Simulation summary

| crystal | space group | functional | remark | highest-frequency Γ mode without LO–TO splitting [1/cm] |
|---|---|---|---|---|
| Hf2SnCaO6 | Amm2 | SevenNet-l3i5 (machine-learned potential) | without LO-TO splitting | 739 |
| CuMnTe2 | P-3m1 | PET-OMat-S (machine-learned potential) | without LO-TO splitting | 156 |
| Ti2ZrN3 | I4/mmm | PBEsol | without LO-TO splitting | 600 |
| ZrMo3Fe3Sn6 | Cmm2 | PET-OMat-S (machine-learned potential) | without LO-TO splitting | 260 |